DFT results

Calculations on CdZn3O4 (space group Pm) (+1% uniaxial strain along [010]) with DFT (PBEsol) yield a first-shell Cd bond distance (max.) of 2.207 angstrom and a mean transverse normal strain of -0.361 %.